First-principles data

Formula	Symmetry	Theory	Volume [Å3/atom]
Fe1 O5 Te2	Pna21, No. 33	r²SCAN+U	15.0